Q: What does PET-OMat-S (machine-learned potential) give for Bi₂BeCs₄ [R-3m, no. 166]?
A: The lowest zone-center optical phonon frequency (negative if imaginary) is 20.49 cm-1.

Task: estimate the GGA-PBEsol result for infinite-layer CuCaO₂ (under uniaxial strain of -1.5% in the [110] direction).
Answer: lowest zone-center optical phonon frequency (negative if imaginary) 111.4 cm-1

Task: estimate the PET-OMat-S (machine-learned potential) result for L12 Co₃Ti [Pm-3m, no. 221] (+2.4% biaxial strain parallel to (110)).
Answer: lowest zone-center optical phonon frequency (negative if imaginary) 151.2 cm-1

Q: What does GGA-PBEsol give for ordered LaIn₀.₅Ga₁.₅Al₂ [Amm2, no. 38] (under uniaxial strain of -0.8% in the [001] direction)?
A: The lowest zone-center optical phonon frequency (negative if imaginary) is 69.85 cm-1.

Q: What does GGA-PBEsol give for PbNa₂Cl₆ [P-3m1, no. 164]?
A: The lowest zone-center optical phonon frequency (negative if imaginary) is -69.54 cm-1, the average high-frequency dielectric constant is 2.804 and the orientationally averaged refractive index in the long-wavelength limit is 1.675.

Task: estimate the HSE result for GaSn₂CuO₄ [C2/m, no. 12].
Answer: lowest zone-center optical phonon frequency (negative if imaginary) 79.21 cm-1

Q: What does r²SCAN give for SnPd₆Ta [P4/mmm, no. 123]?
A: The lowest zone-center optical phonon frequency (negative if imaginary) is 87.03 cm-1.

Q: What does MACE-MPA-0 (machine-learned potential) give for ordered Cd₀.₂Hg₀.₈Se₀.₈Te₀.₂ [I-4m2, no. 119]?
A: The lowest zone-center optical phonon frequency (negative if imaginary) is 20.57 cm-1.

Q: What does r²SCAN give for ordered Sn₀.₉Si₀.₁ [R3m, no. 160]?
A: The lowest zone-center optical phonon frequency (negative if imaginary) is 28.34 cm-1.

Q: What does r²SCAN give for Li₂SiS₃ [Cmc2₁, no. 36] (at 4 gigapascals)?
A: The lowest zone-center optical phonon frequency (negative if imaginary) is 88.97 cm-1, the average high-frequency dielectric constant is 4.244 and the orientationally averaged refractive index in the long-wavelength limit is 2.060.

Task: estimate the r²SCAN result for PtPd₂V [P4/mmm, no. 123].
Answer: lowest zone-center optical phonon frequency (negative if imaginary) 122.1 cm-1

Q: What does MACE-MPA-0 (machine-learned potential) give for AgIn2NiBiSb [C2] (at 2 GPa)?
A: The lowest zone-center optical phonon frequency (negative if imaginary) is 18.76 cm-1.

Task: estimate the DFT-LDA result for SnCdS₂ [P6₃mc, no. 186].
Answer: lowest zone-center optical phonon frequency (negative if imaginary) 22.92 cm-1

Task: estimate the r2SCAN+D3(BJ) result for TaO₂At [Cmcm, no. 63].
Answer: lowest zone-center optical phonon frequency (negative if imaginary) 33.21 cm-1

Task: estimate the DFT-LDA result for In₂Ag [Fm-3m, no. 225].
Answer: lowest zone-center optical phonon frequency (negative if imaginary) 111.7 cm-1

Task: estimate the GGA-PBEsol result for AsTe₂ [C2/m, no. 12].
Answer: lowest zone-center optical phonon frequency (negative if imaginary) 45.69 cm-1